First-principles data

[HLE16] cubic magnesium dioxide: average high-frequency dielectric constant = 2.547, zero-frequency electronic refractive index (directional average) = 1.596, birefringence Δn (n_e − n_o) = 0.000